Calculated properties

Crystal, Space group, Case, Method, Remark, Result, expt.
LaRhGe2, "Cmcm, no. 63", (110) slab, DFT-r2SCAN, -, work function 3.1 eV, -
Ti5N6, "C2/m, no. 12", -, DFT-r2SCAN, -, ΔE_f -1.8 eV per atom, -
B2AsP, "Pna21, no. 33", -, r2SCAN+rVV10, -, ρ 4.21 g/cm³; formation energy ΔE_cp relative to the most competing phases 20 meV atom⁻¹; cohesive energy (E_coh) 5.09 eV per atom, -
CsCl-type ScPd, -, -, DFT-r2SCAN, -, "γ (most stable face and termination) 1.29 J m-2; Φ (lowest-energy face, lowest-energy termination) 3.60 eV", -
CsAs4O6F, "C2/m, no. 12", -, HSE06+D3, -, cell volume per atom 17 Å³/atom, -
ThOS, "P4/nmm, no. 129", -, DFT-HSE06, -, ΔE_f -3.2 eV per atom, -
"Si, doped with 10^19 cm⁻³ Ga, grown at 1100 °C", -, -, our DFT code (r2SCAN), "in holes, at the solubility limit", log10 doping limit (cm⁻³) 20.39, -
TiRe2Os3C2, "P-6m2, no. 187", -, DFT-PBEsol, -, magnetic moment 0.0 μB/atom, -
"TiC electrode on a HfO2/SiO2 bilayer (1.8 nm/0.7 nm) with oxygen, contact and second planes containing respectively 3 nitrogen, 4 aluminum and 1 nitrogen", -, -, our DFT code (PBE), -, threshold gate voltage -0.285 V; log10 of the gate leakage current density -1.43 A/cm²; effective metal work function 3.92 eV; ideal work of separation 6.12 J m-2, -
"CoSi2 on Si, type B, 1/3 P in plane 2, doped to 3 × 10²⁰ cm⁻³", -, -, our DFT code (LDA), -, n-type Schottky barrier height 0.133 eV; ideal work of separation 3.14 J m-2; depth of E_F in the slab's own bands 0.00 eV; log₁₀(n-type contact resistivity ρ_c) -9.30 Ω cm², -
Ca2NBr, "R-3m, no. 166", -, DFT-r2SCAN, -, cell volume per atom 20 Å³/atom, -
B19 AuCd, -, -, DFT-PBE, -, ΔE_f -0.2 eV per atom, AuCd (phase not stated): formation enthalpy = -9.28 kcal/mol (298.15 K)
BiHg2Hf4N3, P-6m2, -, DFT-r2SCAN, -, cell volume per atom 17 Å³/atom, -
cubic ZrV2O7, "Pa-3, no. 205", -, DFT-r2SCAN, -, ΔE_f -2.9 eV per atom, -
LaPdGe2, Cmcm, (131) surface, DFT-r2SCAN, -, surface energy 0.9 J m-2, -
CeRh3B2, P6/mmm, -, DFT-PBE, -, site magnetic moment (max.) 0.63 μ_B; magnetic polarization J 0.10 T; modulus of the electron spin polarization P(E_F) 44 %; energy change from FM to the most stable non-FM ordering 2 meV per magnetic atom, "ordered moment = 0.56 μB (for Ce, polarized neutron diffraction), saturation moment per atom = 0.0633 μB (ground state)"
"BP, doped with 10^19 cm⁻³ Be, grown at 1100 °C with anion share 0.5 and 10^−1 bar of hydrogen, annealed at 600 °C", -, -, "HSE (25% exact exchange, 33% in cubic BN) defect energies in mass action", "in holes, at the solubility limit", log10 doping limit (cm⁻³) 18.47, -
Na2SiS3, "Cmc21, no. 36", -, r2SCAN+rVV10, -, ρ 2.01 g/cm³; formation energy ΔE_cp relative to the most competing phases 38 meV atom⁻¹; cohesive energy (E_coh) 3.87 eV per atom, -
+0.5%-strained Pt/Rh(111) surface at 10000 Pa and 180 °C, -, -, VASP (RPBE), -, energy change of the most favourable swap with the second atomic layer 0.28 eV; barrier for the reaction of atomic oxygen with atomic hydrogen 1.00 eV; barrier height for OH + H 0.56 eV; log10 of the surface cleaning time in seconds -1.29, -
Na3VO4, "Pnma, no. 62", -, DFT-r2SCAN, -, ρ 3.07 g/cm³; cohesive energy (E_coh) 4.73 eV per atom, Na3VO4 (cubic): density = 2.722 g/cm³
Ba2As, "P-3m1, no. 164", (0001) slab, DFT-PBE, -, surface energy 0.2 J m-2, -
Hf2NiPt5, "P-62m, no. 189", "(11-20) slab, NM calculation", DFT-r2SCAN, -, surface energy 2.0 J m-2, -
delafossite AgCoO2, "R-3m, no. 166", -, DFT-HSE06, -, calculated direct band gap 3.51 eV, -
YAgTe2, Pnma, -, DFT-r2SCAN, -, cell volume per atom 31 Å³/atom, -